{"compound": "Ba2HfZrO6", "space_group": "P4/mmm", "system": "neutral oxygen vacancy (next to 2 Hf), 30-atom simulation cell, with respect to the elemental phases", "method": "SevenNet-l3i5 (machine-learned potential)", "formation energy [eV]": 6.96}
{"compound": "RbLuS2", "space_group": "R-3m", "system": "neutral Rb interstitial, 28-atom cell, from the pure elements", "method": "MACE-MPA-0 (machine-learned potential)", "formation energy [eV]": 2.52}